DFT results

Q: What does PET-OMAD-S (machine-learned potential) give for Zn2Cd2Se3Te in Pm (under +2.25% shear between [001] and [010])?
A: The energy relative to the unstrained cell is 0.693 meV/atom and the shear stress is 0.382 GPa.